Task: estimate the r2SCAN with spin–orbit coupling result for AcBa2NbO6 [R-3].
Answer: valence spin splitting 0.00 meV, valence spin splitting coefficient α 0.00 eV Å, conduction spin splitting 0.00 meV and conduction spin splitting coefficient α 0.00 eV Å